Simulation summary

trigonal radium strontium sulfide (RaSr₂S₃) (P3̄m1), (112̄0) surface, 8.7 Å thick film by PET-MAD-S 1.6 (machine-learned potential) → surface energy γ 0.8 J/m2
monoclinic tantalum selenide (Ta₂Se₃) (P2₁/m), (110) surface, 5.9 Å thick film by r2SCAN+SOC (remark: doubtful: it includes the strain energy of another functional's geometry) → surface energy γ 0.3 J/m2
tetragonal lanthanum osmium germanide (LaOsGe₃) (I4mm), (100) surface, 13.2 Å thick film by DFT-HSE06 (remark: doubtful: it includes the strain energy of another functional's geometry) → surface energy γ 1.3 J/m2
tetragonal Ag₂AlBO₄ (I4̄), (100) surface, 9.6 Å thick film by DFT (LDA) → valence band maximum below the vacuum level 5.8 eV
cubic CoCuAl₂ intermetallic (Fm3̄m) by DFT-r2SCAN → lattice parameter a 5.778 angstrom, mass density 6.077 g cm⁻³, avg. NN distance rNN 2.502 angstrom, shortest interatomic distance 2.502 angstrom
Sn2Ge9Si5 (Cm), Ga substituting for Ge (site 2 of 9), 1 in 27 by DFT-HSE06 → energy of substitution 0.2 eV
LiBaBO3 (P21/c), Mn substituting for Li, 1 in 4 by r2SCAN+rVV10 → total spin moment ms of the cell 4 μB, largest atomic spin magnetic moment 3.764 μB
monoclinic W₄MoS₆Te₄ (Cm) by r2SCAN+D3(BJ)-ATM → cell volume per atom 22 Å³/atom
orthorhombic VPd₅ intermetallic (Cmmm), (100) surface, 7.7 Å thick film by DFT-HSE06 → calculated energy gap 0.0 eV
tetragonal Mn₂Au₃Al intermetallic (P4mm), Pt_Au defect (next to 4 Al, 1 Au and 5 Mn), 1/12 substitution by DFT-HSE06 (remark: doubtful: it includes the strain energy of another functional's geometry) → energy of substitution -1.3 eV
Sb2SSeTe, sheet by TASK → valence band maximum below the vacuum level 5.1 eV
tetragonal LaNb₂Al₄ intermetallic (I4/mmm), (100) surface, 7.0 Å thick film by DFT-HSE06 → E_vac − EF 4.3 eV
triclinic Ba₃SrLa₄N₄Se₄ (P1) by AM05 (remark: doubtful: it includes the strain energy of another functional's geometry) → energy relative to the composition-weighted average of BaLaNSe and SrLaNSe in their Pca21 forms 8.007 meV per atom
monoclinic Ru₄Ni₃ intermetallic (C2/m), (001) surface, 22.8 Å thick film by DFT-PBEsol → E_vac − EF 4.8 eV
tetragonal BiSeO (I4/mmm), S_Se defect, 1/10 substitution by DFT-HSE06 → calculated largest gap near EF 1.083 eV, calculated energy separation between the highest filled and lowest empty states 1.083 eV
monoclinic InGa₇P₅As₃ (Pm), Si_Ga defect (site 2 of 7), 1/28 substitution by DFT-r2SCAN → lattice parameter a 6.869 angstrom, lattice parameter b 3.958 angstrom, c-axis lattice parameter 13.08 angstrom, mean distance between the dopant and its 4 nearest neighbours 2.309 angstrom, relative variation of the volume per atom 0.310 %
Fe5PtPdNi3 (P4mm) by PET-OMat-S (machine-learned potential) → cell volume per atom 12 Å³/atom
tetragonal Sr₄SbAs (P4/mmm), Ba_Sr defect, 1/16 substitution by DFT-r2SCAN → lattice parameter a 5.406 angstrom, c-axis lattice parameter 7.691 angstrom, mean distance between the dopant and its 10 nearest neighbours 3.650 angstrom, relative variation of the volume per atom 1.145 %
Ta₂Fe₃Co intermetallic, slab model of the (101̄0) surface, ≈12-Å-thick layer with the outermost Fe substituted by Mo, indices in the ordered crystal's lattice basis by HSE03 → calculated energy gap 0.0 eV
tetragonal strontium zinc gallium germanide (Sr₂ZnGa₄Ge₃) (P4̄m2), Ge_Ga× defect (site 3 of 3), 30 atoms per supercell by DFT-HSE06 → electronic density of states near the Fermi level (within about 0.4 eV) 0.227 states/eV per atom
tetragonal rhodium cobalt phosphide (RhCoP) (P4/nmm), (101) surface, 9.0 Å thick film by DFT-HSE06 (remark: doubtful: it includes the strain energy of another functional's geometry) → surface energy γ 1.1 J/m2
EuPd₃ intermetallic, slab model of the (111) surface, thickness of about 7 Å, with substitution of the outermost Eu by La by DFT-r2SCAN → electronic density of states near the Fermi level (within about 0.2 eV) 0.601 states/eV per atom, spin polarization near the Fermi level 34.75 %, largest atomic spin magnetic moment 6.528 μB
tetragonal ZrCr₂Al₄ intermetallic (I4/mmm), (101) surface, 7.9 Å thick film by DFT-r2SCAN → electronic density of states near the Fermi level (within about 0.2 eV) 0.544 states/eV per atom
tetragonal Sc₄FeGa₃ intermetallic (P4/mmm), (110) surface, 11.3 Å thick film by r2SCAN+rVV10 → E_vac − EF 4.0 eV
Ta₆Mo intermetallic, slab model of the (101̄1) surface, approximately 8 Å thick, {653} in cubic notation by DFT-r2SCAN → E_vac − EF 3.9 eV
cubic magnesium rhodium arsenide (Mg₄Rh₇As₆) (Im3̄m), Mn_Mg defect, 1/8 substitution by AM05 (remark: doubtful: it includes the strain energy of another functional's geometry) → energy of substitution 1.4 eV
Zr3GaC (Cmcm) by TM → electronic density of states near the Fermi level (within about 0.4 eV) 0.667 states/eV per atom
monoclinic Sr₄RhAg intermetallic (C2/c), (010) surface, 14.4 Å thick film by DFT-r2SCAN → avg. NN distance rNN 3.141 angstrom, slab thickness d between the centres of the outermost atoms 12.22 angstrom, shortest interatomic distance 3.035 angstrom
tetragonal MgTmSn intermetallic (I4/mmm), (100) surface, 4.4 Å thick film by PET-OMat-S (machine-learned potential) → surface energy γ 1.0 J/m2
RbNaPb2As2 (P3m1), (11-20) surface, 6.4 Å film by HISS → calculated energy gap 0.7 eV
tetragonal TaPd₉Ga₂ intermetallic (P4/mmm), Hg_Ga defect, 1/8 substitution by DFT-HSE06 → electronic density of states near the Fermi level (within about 0.4 eV) 0.287 states/eV per atom
La5Ga2 (C2/c), (100) surface, 8.0 Å film by mBEEF (remark: doubtful: it includes the strain energy of another functional's geometry) → surface energy γ 0.8 J/m2